First-principles data

When gaseous AlMe2(AsH3)⁻ (singlet, in loosely held pieces, anion of: (arsine)dimethylaluminium) is calculated with r2SCAN-D4//ωB97X-D3(BJ) (remark: another form is lower in this method), the electronic energy of the triplet relative to the singlet is 0.01 eV.